Simulation summary

formula; symmetry; method; remark; energy of mixing from Si2S3 and Sn2S3 in the R-3 structure [meV/atom]
SnSiS3; R3c; rev-vdW-DF2; doubtful: the cell and its end members may not have kept one structure; -92.18